Simulation summary

## 1T-SnSe2 in P-3m1, trigonal
MS-PBEl results
theoretical direct gap E_g,dir: 1.423 eV
observed: smallest direct gap = 1.62 eV (CdI2 type (C6), direct transition, optical absorption)

## Cd3HgS4 in Amm2, orthorhombic
DD-PBE0 results
theoretical direct gap E_g,dir: 1.617 eV
median energy of optical transitions: 6.206 eV

## C20H8S2 in P21/c, monoclinic, at 4.5 GPa
r2SCAN+D3(BJ) results
theoretical direct gap E_g,dir: 2.010 eV

## NaFeAlH6 in P312, trigonal, -0.75% biaxial strain in the (0001) plane
B3LYP results
theoretical direct gap E_g,dir: 3.552 eV

## Na4GaBr5 in C2/m, monoclinic
hybrid DFT (HSE06) results
theoretical direct gap E_g,dir: 4.501 eV

## Na2La2AsCl5 in I4/mmm
r2SCAN+D3(BJ) results
theoretical direct gap E_g,dir: 0.293 eV

## Rb2CaPbBr6 in Fm-3m, cubic, on the lattice of Cs2CaPbBr6
vdW-DF-cx results
theoretical direct gap E_g,dir: 3.722 eV

## Sn3Ge2Si7 in P3m1, trigonal
revTPSS results
theoretical direct gap E_g,dir: 0.168 eV

## Si2HCl5 in P21/c, monoclinic, +3.6% uniaxial strain along [001]
MS-PBEl results
theoretical direct gap E_g,dir: 5.524 eV

## MgZn2Cl6 in C2/m, monoclinic, -0.75% biaxial strain in the (001) plane
hybrid DFT (HSE06) results
theoretical direct gap E_g,dir: 6.086 eV

## ScAl2Ga2N5 in I-4m2, tetragonal, -0.5% biaxial strain in the (001) plane
DFT (r2SCAN) results
theoretical direct gap E_g,dir: 2.904 eV

## SnPbGe4Si10 in Amm2, +1.5% biaxial strain in the (010) plane, other dimensions held
r2SCANh results
theoretical direct gap E_g,dir: 1.014 eV

## LiKSO4 in I-4, tetragonal
hybrid DFT (HSE06) results
theoretical direct gap E_g,dir: 7.150 eV

## K2O in R-3m, rhombohedral
HISS+SOC results
theoretical direct gap E_g,dir: 2.464 eV

## SnCd3SeTe3 in Amm2, orthorhombic
hybrid DFT (HSE06) results
theoretical direct gap E_g,dir: 1.448 eV

## NaBeAs in P63/mmc, hexagonal, -2% biaxial strain in the (10-10) plane
hybrid DFT (HSE06) results
theoretical direct gap E_g,dir: 2.255 eV